Simulation summary

At the LDA level, a substitutional P impurity at the S site (site 3 of 3) in ordered MoS0.75Se1.25 (P3m1) (1 in every 9 substituted) shows a calculated occupied-unoccupied gap of 0.000 eV.
According to PET-OMat-S (machine-learned potential), C1 N1 Ti3 W1 (Imm2) has a K0 of 186 GPa.
At the HSE06 level, the (111) surface of Cu2O (Pn-3m) (9.7 Å film) shows a calculated E_gap of 1.92 eV. When bulk Cu2O (Pn-3m) is measured, the band gap is 2.17 eV.
According to PBE, the (110) surface of FeCo2Zn (P4/mmm) (8.1 Å film) has a net magnetic moment μ of 1.33 Bohr magnetons per atom.
At the PET-OMAD-S (machine-learned potential) level, ThCr2Si2-type BaPd2As2 (100) (I4/mmm) (6.8 Å thin film) shows a surface energy γ of 0.72 J m-2.
According to PBE, O6 Sn1 Sr2 Ti1 (Fm-3m) has a density ρ of 5.566 g/cm3, a mean nearest-neighbour distance of 2.151 Å, a unit cell dimension a of 8.054 Å, an average distance between Ti and its 6 nearest neighbours of 1.965 Å and an average distance between Sn and its 6 nearest neighbours of 2.062 Å.
According to r2SCAN, Al1 Br1 N2 Sn1 (100) (I-4m2) (7.4 Å thin film) has an E_vac − EF of 5.28 eV.
At the PBE level, a neutral Al vacancy (site 1 of 4) in Al6 N8 Si1 Zn1 (Pm) (supercell size: 32 atoms) shows an avg. 1NN radial relaxation around the defect (+ outward, − inward) of 0.220 Å and a greatest distance moved by any host atom of 0.259 Å.